Calculated properties

InAuZrTe3 (Cmcm), (010) surface, 22.4 Å film by SG4 (remark: doubtful: it includes the strain energy of another functional's geometry) -> surface energy σ 0.11 J/m²
MoNi8 (I4/mmm), (100) surface plane, slab thickness = 3.7 Å by PBEsol+SOC -> surface energy σ 2.71 J/m²